Simulation summary

barium indium tin nitride Ba2In2SnN4 (C2/m, No. 12) by r2SCAN -> magnetic moment 0.0 μB per atom
perovskite PrCoO3 (Pnma) by r2SCAN (remark: 4f moments left out) -> magnetic moment 0.0 μB per atom
Th2COTe (I-4m2, No. 119) by r²SCAN+rVV10 -> magnetic moment 0.0 μB per atom
Ca9C2Sb2Te (P-3m1, No. 164) by r2SCAN -> magnetic moment 0.0 μB per atom
TaMoO4 (P-421m) by r²SCAN+U -> magnetic moment 0.0 μB per atom
zirconium tungsten molybdenum oxide ZrWMoO7 (Cm, No. 8) by r²SCAN+rVV10 (remark: the magnetic order is undecided) -> magnetic moment 0.1 μB per atom
bismuth iridium oxide BiIr2O7 (C2/c, No. 15) by r²SCAN+rVV10 (remark: the magnetic order is undecided) -> magnetic moment 0.0 μB per atom
actinium molybdenum oxide Ac2MoO6 (I4_1/acd, No. 142) by r2SCAN -> magnetic moment 0.0 μB per atom